Calculated properties

crystal  space group  method  remark  polycrystalline transverse sound velocity [km s⁻¹]  elastic-constant Debye temperature T_D [K]
monoclinic Cu3InFe2S6  C2  PET-OMat-S (machine-learned potential)  not the ground state  2.298  285.7
rhombohedral MgCdO2  R3m  DFT (PBEsol)  -  2.380  332.0
monoclinic Hg4SeS2Te  Pm  Stillinger-Weber (force field)  -  1.540  170.2
orthorhombic PdPtTe2  Pmmm  DFT (PBEsol)  -  1.138  129.6
monoclinic Li4BaSr3P4  C2/m  DFT (PBEsol)  -  3.254  379.3
monoclinic ZnHfS2O  Cc  DFT (PBEsol)  -  2.712  351.1
triclinic PbCuAgGeS3Se  P1  hybrid DFT (HSE06)  -  1.410  162.5
Mg2ZnPb3Se3Te3  P31m  HISS  -  1.667  177.1
monoclinic BaSr3CaTe5  Cm  MACE-MPA-0 (machine-learned potential)  -  2.140  209.9
monoclinic Hg2Zn2Se3S  C2  PET-OMAD-S (machine-learned potential)  -  1.755  202.2
orthorhombic MgZn2S2Te  Imm2  DFT (PBEsol)  -  2.308  270.6
monoclinic BaSr5Ni2O8  C2  PET-OMat-S (machine-learned potential)  -  2.757  359.4